Within B3LYP-D4/C-PCM with no outer waters, aqueous [MoF(OH)4(H2O)]⁻ (distorted octahedral, triplet) is found to have a Mo-F distance of 2.050 Å, a min. bond length (Mo-OH) of 1.929 Å, a max. molybdenum–hydroxide bond length r(Mo–OH) of 2.052 Å and a molybdenum–water bond length of 2.337 Å.